Simulation summary

Formula; Case; Functional; Remark; Energy of the initial state relative to the neutral passivated site alone [eV]; Energy of the transition state relative to the neutral passivated site alone [eV]; Energy of the final state relative to the neutral passivated site alone [eV]
As dangling bond with two Ga and one Al back bonds near the interface between Al2O3 and As-terminated GaAs(001); 1.0 Å into the GaAs from interface 2, the lower As-terminated (001) face of GaAs against Al2O3, total charge 0, reaction: As-H → bare As + H on a nearby anion; r2SCAN; "one path at one site in one model; not checked against measurements"; 0.02; 1.83; 1.37